Simulation summary

* non-crystalline InGaZnO4, O atom (bonded to 2 In, 1 Ga and 1 Zn at 1.81 to 2.30 Å), melt-quench model no. 8, without defects: LAK on r2SCAN geometries (remark: such values missed their lab check; a learned potential made the glass; the sign means little, as η is near 1) ¹⁷O QCC (C_Q) -2.97 MHz